First-principles data

LDA gives tetragonal titanium silicide (Ti2Si) (No. 129) a density of states within about 0.2 eV of the Fermi level of 0.846 states/eV per atom.
HSE06 predicts that trigonal Ti-Nb-Ni-Zn compound TiNbNi2Zn2 (No. 164) (-2% uniaxial strain along [1-100]) has a density of states within about 0.2 eV of the Fermi level of 0.349 states/eV per atom, an energy relative to the unstrained cell of 3.560 meV/atom and a uniaxial stress, positive in tension of -4.371 GPa.